Formula & Case & Method & Remark & Binding energy against the free atom (positive if bound) [eV] \\
\hline
single Cu adatom on Si(111), with one CH3 on each top Si atom & adsorbed without reacting with the surface & rev-vdW-DF2 & the same calculation in r2SCAN+rVV10 missed its lab check; an atom lies within the surface & 1.73 \\